Simulation summary

## amorphous InGaZnO4, O atom (neighbours Ga at 1.79 Å (which has 4 O), Zn at 1.98 Å (3 O), In at 2.11 Å (6 O); 3.61 Å from the defect) at an O vacancy holding one H (charge -1; as H on metal; the missing O was bonded to 1 In, 1 Ga and 2 Zn; nearest metals Ga at 2.0 Å, In at 2.1 Å, Zn at 2.3 Å, Zn at 2.4 Å and In at 3.6 Å)
r2SCAN meta-GGA results
remark: not checked against measurements; a learned potential made the glass; it may ionize in a larger cell; metals trap two of the electrons, and in HSE06 such forms are almost never as stable as charge +1; without the cell's charged background, about 0.2 eV higher per unit of positive charge; with the core hole its sign may differ
initial-state O 1s binding energy relative to the average for oxygen in the defect-free film: -0.80 eV
O 1s binding energy shift in the initial-state approximation, relative to the same atom without the defect: -0.67 eV

## In-Ga-Zn oxide (amorphous, 4:2:3 metal atomic ratio), O atom (bonded to 2 In and 2 Zn; 3.50 Å from the defect) at an O vacancy (charge +2; the missing O was bonded to 2 In and 1 Zn; nearest metals Zn at 2.0 Å, In at 2.4 Å, In at 2.6 Å, In at 3.1 Å and Zn at 3.1 Å)
r2SCAN meta-GGA results
remark: not checked against measurements; a learned potential made the glass; without the cell's charged background, about 0.2 eV higher per unit of positive charge; with the core hole its sign may differ
initial-state O 1s binding energy relative to the average for oxygen in the defect-free film: -0.34 eV
O 1s binding energy shift in the initial-state approximation, relative to the same atom without the defect: -0.05 eV

## amorphous Ga-Zn oxide (Ga:Zn = 1:1), O atom (bonded to 2 Ga and 1 Zn; 3.18 Å from the defect) at an O vacancy (charge 0; the missing O was bonded to 2 Ga and 2 Zn; nearest metals Ga at 1.4 Å, Ga at 1.6 Å, Zn at 2.3 Å, Zn at 2.8 Å and Zn at 2.9 Å)
r2SCAN meta-GGA results
remark: not checked against measurements; a learned potential made the glass; with the core hole its sign may differ
initial-state O 1s binding energy relative to the average for oxygen in the defect-free film: -0.60 eV
O 1s binding energy shift in the initial-state approximation, relative to the same atom without the defect: -0.20 eV

## amorphous In-Ga-Zn oxide (In:Ga:Zn = 1:3:2), O atom (bonded to 2 Ga and 1 Zn; to 1 In, 2 Ga and 1 Zn without the defect; 2.85 Å from the defect) at interstitial H (charge -1; as a hydroxyl; nearest metals Ga at 2.4 Å, Zn at 2.5 Å, In at 3.1 Å, Ga at 3.4 Å and Zn at 3.7 Å)
r2SCAN meta-GGA results
remark: not checked against measurements; a learned potential made the glass; it may ionize in a larger cell; metals trap two of the electrons, and in HSE06 such forms are almost never as stable as charge +1; without the cell's charged background, about 0.2 eV higher per unit of positive charge; with the core hole its sign may differ
initial-state O 1s binding energy relative to the average for oxygen in the defect-free film: -0.60 eV
O 1s binding energy shift in the initial-state approximation, relative to the same atom without the defect: -0.28 eV

## In-Ga-Zn oxide (amorphous, 2:1:1 metal atomic ratio), O atom (bonded to 3 In and 1 Zn; 3.69 Å from the defect) at an O vacancy holding one H (charge -1; as H on metal; the missing O was bonded to 1 In and 2 Ga; nearest metals Ga at 1.9 Å, In at 2.0 Å, Ga at 2.7 Å, Zn at 3.1 Å and Zn at 3.3 Å)
r2SCAN meta-GGA results
remark: not checked against measurements; a learned potential made the glass; it may ionize in a larger cell; metals trap two of the electrons, and in HSE06 such forms are almost never as stable as charge +1; without the cell's charged background, about 0.2 eV higher per unit of positive charge; with the core hole its sign may differ
initial-state O 1s binding energy relative to the average for oxygen in the defect-free film: -0.32 eV
O 1s binding energy shift in the initial-state approximation, relative to the same atom without the defect: 0.03 eV

## amorphous In-Ga-Zn oxide (In:Ga:Zn = 1:2:1), O atom (bonded to 3 Ga; 3.55 Å from the defect) at an O vacancy holding two H (charge 0; as two H on metals; the missing O was bonded to 1 In, 2 Ga and 1 Zn; nearest metals Zn at 1.9 Å, Ga at 2.0 Å, In at 2.2 Å, Ga at 3.0 Å and Ga at 3.2 Å)
r2SCAN meta-GGA results
remark: not checked against measurements; a learned potential made the glass; includes a lasting rearrangement of the glass; with the core hole its sign may differ
initial-state O 1s binding energy relative to the average for oxygen in the defect-free film: 0.27 eV
O 1s binding energy shift in the initial-state approximation, relative to the same atom without the defect: -0.06 eV

## In-Ga-Zn oxide (amorphous, 1:1:2 metal atomic ratio), O atom (bonded to 2 In and 1 Ga; 3.21 Å from the defect) at an O vacancy holding one H (charge -1; as H on metal; the missing O was bonded to 2 In and 2 Zn; nearest metals In at 1.7 Å, Zn at 1.9 Å, Zn at 2.0 Å, Zn at 2.6 Å and Zn at 3.3 Å)
r2SCAN meta-GGA results
remark: not checked against measurements; a learned potential made the glass; it may ionize in a larger cell; metals trap two of the electrons, and in HSE06 such forms are almost never as stable as charge +1; includes a lasting rearrangement of the glass; without the cell's charged background, about 0.2 eV higher per unit of positive charge; with the core hole its sign may differ
initial-state O 1s binding energy relative to the average for oxygen in the defect-free film: 0.15 eV
O 1s binding energy shift in the initial-state approximation, relative to the same atom without the defect: -0.03 eV

## amorphous InGaO_x (In/Ga = 1/1), O atom (bonded to 1 In and 2 Ga; 3.62 Å from the defect) at interstitial H (charge -1; as a hydroxyl; nearest metals In at 2.6 Å, In at 2.7 Å, Ga at 2.8 Å, In at 2.8 Å and In at 3.0 Å)
r2SCAN meta-GGA results
remark: not checked against measurements; a learned potential made the glass; the structure isn't a minimum in HSE06; metals trap two of the electrons, and in HSE06 such forms are almost never as stable as charge +1; includes a lasting rearrangement of the glass; without the cell's charged background, about 0.2 eV higher per unit of positive charge; with the core hole its sign may differ
initial-state O 1s binding energy relative to the average for oxygen in the defect-free film: -0.10 eV
O 1s binding energy shift in the initial-state approximation, relative to the same atom without the defect: -0.11 eV

## In-Ga-Zn oxide (amorphous, 5:1:3 metal atomic ratio), O atom (bonded to 2 In and 1 Zn; 3.07 Å from the defect) at an O vacancy (charge 0; the missing O was bonded to 1 Ga and 2 Zn; nearest metals Ga at 1.6 Å, Zn at 1.7 Å, Zn at 1.7 Å, Zn at 3.0 Å and Zn at 3.2 Å)
r2SCAN meta-GGA results
remark: not checked against measurements; a learned potential made the glass; with the core hole its sign may differ
initial-state O 1s binding energy relative to the average for oxygen in the defect-free film: -0.15 eV
O 1s binding energy shift in the initial-state approximation, relative to the same atom without the defect: 0.14 eV

## amorphous InGaO_x (In/Ga = 3/1), O atom (bonded to 3 In and 1 Ga; 3.70 Å from the defect) at interstitial H (charge -1; as H on metal; nearest metals In at 1.8 Å, In at 1.9 Å, Ga at 2.8 Å, Ga at 3.2 Å and In at 3.5 Å)
r2SCAN meta-GGA results
remark: not checked against measurements; a learned potential made the glass; usually not the lowest form at this charge; without the cell's charged background, about 0.2 eV higher per unit of positive charge; with the core hole its sign may differ
initial-state O 1s binding energy relative to the average for oxygen in the defect-free film: 0.12 eV
O 1s binding energy shift in the initial-state approximation, relative to the same atom without the defect: -0.11 eV

## amorphous InZnO_x (In/Zn = 1/2), O atom (bonded to 2 In and 2 Zn; to 3 In and 2 Zn without the defect; 3.39 Å from the defect) at an O vacancy holding two H (charge 0; as two H on metals; the missing O was bonded to 4 In; nearest metals In at 2.3 Å, In at 2.6 Å, In at 2.6 Å, In at 2.8 Å and Zn at 3.0 Å)
r2SCAN meta-GGA results
remark: not checked against measurements; a learned potential made the glass; with the core hole its sign may differ
initial-state O 1s binding energy relative to the average for oxygen in the defect-free film: -0.07 eV
O 1s binding energy shift in the initial-state approximation, relative to the same atom without the defect: -0.33 eV

## In-Ga-Zn oxide (amorphous, 2:1:2 metal atomic ratio), O atom (bonded to 2 In and 2 Zn; 3.20 Å from the defect) at an O vacancy holding two H (charge 0; as two H on metals; the missing O was bonded to 2 In and 2 Zn; nearest metals In at 2.2 Å, In at 2.2 Å, Zn at 2.6 Å, Zn at 3.1 Å and In at 3.7 Å)
r2SCAN meta-GGA results
remark: not checked against measurements; a learned potential made the glass; with the core hole its sign may differ
initial-state O 1s binding energy relative to the average for oxygen in the defect-free film: 0.35 eV
O 1s binding energy shift in the initial-state approximation, relative to the same atom without the defect: 0.29 eV